formula & symmetry & theory & remark & E_form [eV atom⁻¹] \\
\hline
Zr2CSi & Pmc21 & PET-OMat-S (machine-learned potential) & - & -0.46 \\
Ge2Si & C2/c & r2SCAN & - & 0.01 \\
Ba2TaSnO6 & Fm-3m & MACE-MPA-0 (machine-learned potential) & - & -2.69 \\
Cd2AsPSe6 & R3 & rVV10 & - & -0.23 \\
ScGa3Al2N6 & Cm & r2SCAN & - & -1.17 \\
Pd2PtCo3O6 & C2/m & PBEsol & - & -0.91 \\
Zn2AsBr & R3m & optB88-vdW & doubtful: it includes the strain energy of another functional's geometry & -0.43 \\
NiCuAl3 & P3m1 & PBEsol & - & -0.43 \\
γ-TaNO & - & PBE & doubtful: it includes the strain energy of another functional's geometry & -2.02 \\
Ti3Co3GeSi2 & P-62m & LDA & doubtful: it includes the strain energy of another functional's geometry & -0.74 \\
TiWAl2Sn2 & Cc & PBEsol & - & -0.02 \\
PtAgIrAu3 & P4mm & PET-MAD-S 1.6 (machine-learned potential) & - & 0.12 \\